Within GGA-PBEsol, rhombohedral MgZnSSe in #160 is found to have a lattice parameter along the a axis of 3.984 Å, a cell length c of 39.27 Å, a density ρ of 3.704 g/cm³, a mean NN distance of 2.406 Å and a minimum distance between any two atoms of 2.324 Å.
Within GGA-PBE, Zn replacing Al (site 3 of 3) in trigonal GaAl<sub>3</sub>N<sub>3</sub>P in #156 (dopant: Zn, 16.7%) is found to have a lattice parameter along the a axis of 3.274 Å, a cell length c of 11.17 Å, an average distance from the impurity site to the 3 nearest atoms of 1.968 Å and a change in average atomic volume of 1.046 %.
rhombohedral CuZnO<sub>2</sub> in #160 was studied in r²SCAN, where its lattice parameter along the a axis equals 3.195 Å and its cell length c equals 15.70 Å.
Within LDA, monoclinic Cd<sub>3</sub>Ga<sub>2</sub>SnO<sub>8</sub> in #8 is found to have a lattice parameter along the a axis of 18.00 Å, a b lattice parameter of 3.316 Å, a cell length c of 5.892 Å, a density ρ of 6.885 g/cm³, a mean NN distance of 2.007 Å and a lattice parameter β (conventional cell) of 97.10 °.
TaMo2CrN4 in P-6m2 was studied in GGA-PBEsol, where its lattice parameter along the a axis equals 2.821 Å and its cell length c equals 11.10 Å.
monoclinic In<sub>2</sub>Ga<sub>2</sub>AlP<sub>5</sub> in #8 was studied in GGA-PBEsol, where its lattice parameter along the a axis equals 6.882 Å, its b lattice parameter equals 3.974 Å and its cell length c equals 16.41 Å.
Within PBE+D3(BJ), F replacing O in orthorhombic SnO in #31 (on 1 of 16 sublattice sites) is found to have a lattice parameter along the a axis of 3.316 Å, a b lattice parameter of 5.631 Å, a cell length c of 4.001 Å, an average distance from the impurity site to the 3 nearest atoms of 2.370 Å and a change in average atomic volume of -0.167 %.
Rb replacing K in tetragonal perovskite KNbO<sub>3</sub> (on 1 of 8 sublattice sites) was studied in r²SCAN, where its lattice parameter along the a axis equals 3.979 Å, its cell length c equals 4.128 Å, its average distance from the impurity site to the 12 nearest atoms equals 2.870 Å and its change in average atomic volume equals 0.686 %.
BiSbSeTe2 in P2/m was studied in PBE+D3(BJ), where its lattice parameter along the a axis equals 7.354 Å, its b lattice parameter equals 4.237 Å, its cell length c equals 10.12 Å, its density ρ equals 7.226 g/cm³, its mean NN distance equals 3.001 Å and its lattice parameter β (conventional cell) equals 104.1 °.
Within r²SCAN, In replacing Ge in hexagonal CaHgGeSe<sub>3</sub> in #174 (on 1 of 6 sublattice sites) is found to have a lattice parameter along the a axis of 7.102 Å, a cell length c of 4.287 Å, an average distance from the impurity site to the 3 nearest atoms of 2.499 Å and a change in average atomic volume of -0.933 %.
hexagonal CaMg<sub>2</sub>S<sub>3</sub>O<sub>12</sub> in #176 was studied in r²SCAN, where its lattice parameter along the a axis equals 8.301 Å, its cell length c equals 7.368 Å, its density ρ equals 2.846 g/cm³, its mean NN distance equals 1.581 Å and its average distance between Ca and its 6 nearest neighbours equals 2.402 Å.
Au replacing Co (site 2 of 2) in hexagonal NbMoCo<sub>6</sub> in #187 (on 1 of 18 sublattice sites) was studied in r²SCAN, where its lattice parameter along the a axis equals 5.124 Å, its cell length c equals 4.187 Å and its average distance from the impurity site to the 12 nearest atoms equals 2.625 Å.